Calculated properties

Formula; Space group; System; Method; Distance from the Si atom to its nearest neighbour, Al (charge 0) [Å]; Displacement of the Si atom from the lattice site (charge 0) [Å]
Al4Sb3As; P-43m; Si(Sb), atomically ordered alloy; DD-RSH-CAM; 2.45; 0.03
Al2SbAs; P-4m2; Si(As), atomically ordered alloy; DD-RSH-CAM; 2.43; 0.02